DFT results

r2SCAN+rVV10 predicts that the etch step (*Si)3Si• + PF5(g) → (*Si)3SiF + PF4(g) (the dangling bond taking F from PF5) on H-covered Si(111) with one adatom bound to each topmost Si (A_cell = 1.15 nm²) (remark: not checked against measurements) has a reactant adsorption energy (negative if bound) of -0.21 eV, a relative energy of the separated products (separated reactants = 0) of -0.23 eV, a reaction energy ΔEr (free reactants to adsorbed products, desorption excluded) of -0.48 eV and a desorption energy E_des of the volatile product of 0.25 eV. RPBE//r2SCAN+rVV10 gives the etch step (*O)3ZrF + H2O(g) → (*O)2ZrF(OH)···*OH (H2O adding across the Zr-O back bond; Zr in place of the reacting Si atom) on α-cristobalite SiO2(101) with 4.9 single silanols per nm² (1.63 nm² cell) (remark: not checked against measurements) a reactant adsorption energy (negative if bound) of -0.47 eV, an energy of the product state with respect to the non-interacting reactants of 0.22 eV and an energy of reaction from isolated reactants to product at the most favorable site sampled of -0.17 eV. HSE06-D3(BJ)//r2SCAN+rVV10 predicts that the reaction SiH2Cl2(g) + H* → SiH2Cl* + HCl(g) (exchange with a surface group; the two bonds swap partners) at a surface Ge atom on H-terminated Ge(001)-(2×1) (in-plane supercell area 2.56 nm²) (remark: not checked against measurements) has an adsorption energy before reaction (negative if bound) of -0.44 eV, a reaction energy after desorption of the gaseous product, relative to the separated reactants of 0.31 eV, an E(adsorbed products) − E(separated reactants), before desorption of 0.06 eV and an energy of desorption of the gaseous product of 0.25 eV. RPBE//r2SCAN+rVV10 gives the etch step Cl2(g) → 2 Cl (together on the site's own Si), with the surface's Ge-Si (the named bond) and Si-Cl parted (the first reaction of Cl2 near the Si-Ge back bond of (*Ge)(*Si)SiCl2; once the site has reacted with 1 Cl2) on Si0.5Ge0.5(100)-(2×1) surface, each dimer atom capped by one Cl (1.22 nm² slab cell) (remark: not checked against measurements; includes the strain of a crowded layer; one random arrangement of the alloy) an adsorption energy before reaction (negative if bound) of 0.14 eV and a reaction energy ΔEr from the isolated reactants to the product of -0.64 eV. rev-vdW-DF2//r2SCAN+rVV10 gives the etch step (*N)2(*NH)Si(SH) + H2O(g) → (*N)2Si(OH)(SH)···*NH2 (H2O adding across the Si-N back bond (to *NH)) on β-Si3N4(0001) (NH2: 6.0 nm⁻², NH: 6.0 nm⁻²) (A_cell = 1.50 nm²) (remark: not checked against measurements) a reactant adsorption energy (negative if bound) of -0.40 eV and an energy of the product state with respect to the non-interacting reactants of 0.71 eV. rev-vdW-DF2//r2SCAN+rVV10 predicts that the ligand transfer F* + BCl3 → Cl* + BFCl2, which hands Cl to a top Al atom (originally bonded to 3 O and 3 F) on fluorinated α-Al2O3 (0001) surface with an F coverage of 15.3 nm⁻² (1.37 nm² slab cell) (remark: not checked against measurements) has an adsorption energy before reaction (negative if bound) of -0.26 eV and a reaction energy from the separated reactants to the separated products, in the surface's lowest form found of 0.55 eV. r2SCAN+rVV10 predicts that the etch step CH3Cl(g) → CH3 (on 3 Cu) + Cl (on 3 Cu) (CH3Cl breaking its C-Cl bond) on clean Cu(111) (0.88 nm² slab cell) (remark: not checked against measurements) has an adsorption energy before reaction (negative if bound) of -0.44 eV and a reaction energy ΔEr from the isolated reactants to the product of -1.64 eV. r2SCAN+rVV10 gives the reaction H(g) + CH3* → CH2* + H2(g) (abstraction by a radical) at a surface C atom at a step's edge on otherwise H-terminated 4H-SiC(0001) with bilayer steps (neighbouring C site occupied by H, cell area 2.62 nm²) (remark: not checked against measurements) an adsorption energy before reaction (negative if bound) of -0.07 eV, a reaction energy after desorption of the gaseous product, relative to the separated reactants of -0.54 eV, an E(adsorbed products) − E(separated reactants), before desorption of -0.56 eV and an energy of desorption of the gaseous product of 0.03 eV. RPBE//r2SCAN+rVV10 gives the ligand transfer F* + AlCl(CH3)2 → CH3* + AlFCl(CH3), which hands CH3 to a top Hf atom (originally bonded to 5 F and 1 O) on F-covered amorphous HfO2 (6.7 F atoms/nm²) (1.19 nm² slab cell) (remark: not checked against measurements; one patch of a glass that a learned potential made; the surface is metastable, as it has a lower form) an adsorption energy before reaction (negative if bound) of -0.65 eV, a ΔEr from isolated reactants to desorbed products of 0.44 eV, an energy of the adsorbed products relative to the separated reactants, before desorption of -0.15 eV and a ΔE_des of the gaseous product of 0.59 eV. rev-vdW-DF2//r2SCAN+rVV10 predicts that the reaction BH3(g) → BH2* + H* (dissociative adsorption) at the two atoms of one dimer (bare Ge and bare Ge) on clean Si0.75Ge0.25(001)-(2×1) with ain-plane = a_Si (ε = −1.0%) (in-plane supercell area 2.36 nm²) (remark: not checked against measurements; one random arrangement of the alloy) has an adsorption energy before reaction (negative if bound) of -1.26 eV and an overall reaction energy, from the separated reactants to the product of -1.20 eV.